1. SbGaSe2S, sheet: DFT-LDA (remark: doubtful) E_vac − E_CBM 4.89 eV
2. SbNbC2, sheet, two layers, turned 180°, Sb over Sb: SCAN (remark: doubtful) E_vac − E_CBM 5.61 eV
3. MoSTe, atomically thin sheet, bilayer, 0° twist, Te at the hollow site: HSE06 hybrid DFT (remark: doubtful) E_vac − E_CBM 5.82 eV
4. PtSSe, atomically thin sheet: HSE06 hybrid DFT (remark: doubtful) E_vac − E_CBM 4.65 eV
5. MoSeTe, atomically thin sheet, 180°-twisted bilayer, Se-on-Mo stacking: PBE+D3(BJ) (remark: doubtful) E_vac − E_CBM 3.42 eV
6. Bi2S3, atomically thin sheet, bilayer, parallel stacking, S over Bi: PBE+D3(BJ) E_vac − E_CBM 5.28 eV
7. WS2, atomically thin sheet: HSEsol E_vac − E_CBM 3.68 eV
8. InSbTe3, atomically thin sheet, 2L, θ = 180°, Te aligned over a deeper Te atom: PBE+D3 (remark: doubtful) E_vac − E_CBM 4.32 eV